At the r2SCAN level, Cs2YBiTe (Pbcm) shows a magnetic moment per atom of 0.00 Bohr magnetons per atom.
According to PBEsol, BePt3Th (#99) has a magnetic moment per atom of 0.00 Bohr magnetons per atom.
At the r2SCAN level, O2Ti (#5) shows a magnetic moment per atom of 0.00 Bohr magnetons per atom.
According to rev-vdW-DF2, PtRhSe2 (#160) has a magnetic moment per atom of 0.00 Bohr magnetons per atom.
At the r2SCAN level, MgV2O4 (I41/amd) shows a magnetic moment per atom of 0.00 Bohr magnetons per atom.
According to r2SCAN, Ge3Y2Zn (#191) has a magnetic moment per atom of 0.00 Bohr magnetons per atom.
At the r2SCAN level, Mg5O6 (#139) shows a magnetic moment per atom of 0.00 Bohr magnetons per atom.
According to r2SCAN+rVV10, ordered MgTe0.8S0.2 (#119) has a magnetic moment per atom of 0.00 Bohr magnetons per atom.
At the r2SCAN level, Ga3INa4O12Ti3 (#218) shows a magnetic moment per atom of 0.00 Bohr magnetons per atom.
At the r2SCAN level, Ta7Mo2Ga3 (P42/mmc) shows a magnetic moment per atom of 0.00 Bohr magnetons per atom.
At the r2SCAN level, AsB2CsO6 (#33) shows a magnetic moment per atom of 0.00 Bohr magnetons per atom.
At the r2SCAN level, As2Ge2S7 (#7) shows a magnetic moment per atom of 0.00 Bohr magnetons per atom.